DFT results

Crystal  Symmetry  Case  Theory  Work function φ [eV]
double perovskite IrLuBa2O6  -  (111) facet, terminated by a half-occupied layer of Lu, with BaO3 beneath  r2SCAN meta-GGA  1.79
tetragonal Al8Cu4Eu  I4/mmm, no. 139  (110) facet, EuCu2-terminated, with 2 Al beneath  r2SCAN meta-GGA  2.79
tetragonal NbTaSi2As2  P4mm, no. 99  (101) facet, terminated by a half-occupied layer of As, with As beneath  r2SCAN meta-GGA  4.88
Heusler AlNbCo2  -  (100) facet, terminated by a half-occupied layer of Co, with NbAl beneath  r2SCAN meta-GGA  4.18
orthorhombic LaSb2  Cmce, no. 64  (110) facet, terminated by LaSb (out of LaSb2), with Sb (out of LaSb2) and LaSb2 beneath  r2SCAN+rVV10  3.79
tetragonal Mo2B  -  (101) facet, Mo-terminated, with B beneath  r2SCAN meta-GGA  4.02
SrAgZn  Imm2  (101) surface, ending in Sr over Sr and 2 Ag  r2SCAN meta-GGA  2.62
tetragonal In3Rh4Ti  I4/mmm, no. 139  (101) facet, terminated by a half-occupied layer of Rh, with In beneath  r2SCAN meta-GGA  4.44
ZrMoP  P-62m  (0001) surface, ending in Mo3P2 over Zr3P  r2SCAN meta-GGA  4.12
WAl5  P6322  (10-10) surface, ending in 4 Al over WAl3  r2SCAN meta-GGA  3.83
tetragonal ZnSrBa  I4mm, no. 107  (103) facet, Ba-terminated, with Zn beneath  r2SCAN meta-GGA  2.61
orthorhombic Zn9Ag2Y3  Immm, no. 71  (011) facet, Zn-terminated, with YAgZn beneath  r2SCAN meta-GGA  3.74
orthorhombic Ga2Mn5B2  Cmce, no. 64  (110) facet, Mn-terminated, with B beneath  r2SCAN meta-GGA  4.43
orthorhombic Zn3Ca2Si  Fmmm, no. 69  (010) facet, terminated by a half-occupied layer of CaZn2, with CaZnSi beneath  r2SCAN meta-GGA  3.34
hexagonal PdSmP  P63/mmc, no. 194  (0001) facet, terminated by a half-occupied layer of Sm, with PdP beneath  r2SCAN meta-GGA  2.52
tetragonal Rh2LaP2  P4/nmm, no. 129  (001) facet, P-terminated, with 2 Rh beneath  r2SCAN meta-GGA  4.83
cubic Y4Ge3  I-43d, no. 220  (100) facet, Ge-terminated, with 2 Y beneath  r2SCAN meta-GGA  4.16
Th3P4-type La3Te4  -  (211) facet, terminated by a half-occupied layer of Te, with Te and La beneath  r2SCAN+rVV10  3.63
tetragonal Sc4AsSe4  I4/m, no. 87  (110) facet, Se-terminated, with Sc and Se beneath  r2SCAN meta-GGA  3.73
cubic InPt2Sc  Fm-3m, no. 225  (111) facet, terminated by a half-occupied layer of In, with Pt beneath  r2SCAN meta-GGA  4.52
Ca3PdAg2  P4/mmm  (001) surface, ending in Ag over Ca and Ag  r2SCAN meta-GGA  3.79
Nb2GaC MAX phase  P63/mmc  (10-10) surface, ending in half a plane of C over Nb2Ga  r2SCAN meta-GGA  4.49
orthorhombic Ir3RuO8  Immm, no. 71  (101) facet, Ru-terminated, with O beneath  r2SCAN meta-GGA  4.09
hexagonal GaAuZr  P-6m2, no. 187  (10-10) facet, Au-terminated, with Zr beneath  r2SCAN meta-GGA  5.04
monoclinic Al2Ca6O  C2/m, no. 12  (20-1) facet, terminated by 2 Ca, with Al beneath  r2SCAN meta-GGA  3.52
monoclinic TiCr2Te4  C2/m, no. 12  (100) facet, terminated by a half-occupied layer of Ti, with Te beneath  r2SCAN+rVV10  3.09
hexagonal Sn2Ca6Ge  P-62m, no. 189  (0001) facet, Ca3Ge-terminated, with Ca3Sn2 beneath  r2SCAN meta-GGA  2.33
orthorhombic Au3Sc  Pmmn, no. 59  (100) facet, Au3Sc-terminated, with Au3Sc beneath  r2SCAN meta-GGA  4.43
orthorhombic Rh4YSi2  Pnma, no. 62  (101) facet, Si-terminated, with Rh beneath  r2SCAN meta-GGA  4.43
C15 Ir2Zr  -  (311) facet, Ir-terminated, with Zr beneath  r2SCAN meta-GGA  4.59
Zr4AlC2  Cmcm  (010) surface, ending in Zr over Al  r2SCAN meta-GGA  3.52
Heusler InAu2Th  -  (111) facet, terminated by a half-occupied layer of In, with Au beneath  r2SCAN meta-GGA  4.23